Simulation summary

cubic indium sesquioxide, interstitial Na by r²SCAN -> nearest-neighbour Na–O distance, charge state +1 2.26 Å
hexagonal lanthanum(III) oxide in P-3m1, #164, Na substituting for La by DD-RSH-CAM (remark: this charge state isn't settled) -> nearest-neighbour Na–O distance, charge state +1 2.21 Å, displacement of Na from the lattice site in charge state +1 0.53 Å, nearest-neighbour Na–O distance, charge state 0 2.26 Å, displacement of Na from the lattice site in charge state 0 0.36 Å, nearest-neighbour Na–O distance, charge state -2 2.33 Å, displacement of Na from the lattice site in charge state -2 0.17 Å
zirconium oxide in Pca21, #29, Na substituting for Zr by r²SCAN -> nearest-neighbour Na–O distance, charge state 0 2.09 Å, displacement of Na from the lattice site in charge state 0 0.29 Å
hafnium zirconate in Cmmm, #65, Na substituting for Zr by DD-RSH-CAM -> nearest-neighbour Na–O distance, charge state +1 2.13 Å, displacement of Na from the lattice site in charge state +1 0.16 Å, nearest-neighbour Na–O distance, charge state 0 2.09 Å, displacement of Na from the lattice site in charge state 0 0.36 Å, nearest-neighbour Na–O distance, charge state -2 2.24 Å, displacement of Na from the lattice site in charge state -2 0.08 Å
Y3Al5O12 garnet, Na substituting for Al, on the 16a site with 6 O neighbours at a mean 1.92 Å by r²SCAN -> nearest-neighbour Na–O distance, charge state 0 2.08 Å, displacement of Na from the lattice site in charge state 0 0.28 Å, nearest-neighbour Na–O distance, charge state -1 2.18 Å, displacement of Na from the lattice site in charge state -1 0.02 Å, nearest-neighbour Na–O distance, charge state -2 2.19 Å, displacement of Na from the lattice site in charge state -2 0.00 Å
romarchite (tin(II) oxide), Na substituting for Sn by HSE06 -> nearest-neighbour Na–O distance, charge state -1 2.29 Å, displacement of Na from the lattice site in charge state -1 0.14 Å
cubic SrTiO3 in Pm-3m, Na on Sr's site by DD-RSH-CAM -> nearest-neighbour Na–O distance, charge state +1 2.28 Å, displacement of Na from the lattice site in charge state +1 0.24 Å, nearest-neighbour Na–O distance, charge state -1 2.71 Å, displacement of Na from the lattice site in charge state -1 0.04 Å
rutile tin(IV) oxide in P42/mnm, #136, interstitial Na by DD-RSH-CAM -> nearest-neighbour Na–O distance, charge state +1 1.99 Å
dysprosium(III) oxide in Ia-3, #206, interstitial Na by r²SCAN (remark: this charge state isn't settled) -> nearest-neighbour Na–O distance, charge state -1 2.30 Å
magnesium monoxide in Fm-3m, #225, Na substituting for Mg by DD-RSH-CAM -> nearest-neighbour Na–O distance, charge state +1 2.04 Å, displacement of Na from the lattice site in charge state +1 0.33 Å, nearest-neighbour Na–O distance, charge state 0 2.14 Å, displacement of Na from the lattice site in charge state 0 0.08 Å, nearest-neighbour Na–O distance, charge state -1 2.22 Å, displacement of Na from the lattice site in charge state -1 0.00 Å
wurtzite beryllium monoxide, interstitial Na by r²SCAN -> nearest-neighbour Na–O distance, charge state +1 1.90 Å